First-principles data

- bare amorphous Al2O3, reaction Al* + 3 H(Me2amd)(g) → Al vacancy holding 3 H + Al(Me2amd)3(g) (Me2amd = N,N'-dimethylacetamidinate) at a top Al atom (originally bonded to 3 O), 1.11 nm² cell: rev-vdW-DF2//r2SCAN+rVV10 (remark: r2SCAN+rVV10 missed its lab check on which materials etch; one patch of a glass that a learned potential made) overall reaction energy per atom removed -1.68 eV
- bulk AlF3 in R-3c, etch reaction AlF3(s) + 2 CH4(g) → AlF(CH3)2(g) + 2 HF(g): rev-vdW-DF2//r2SCAN+rVV10 (remark: only r2SCAN+rVV10 has a lab check's verdict) overall reaction energy per atom removed 6.46 eV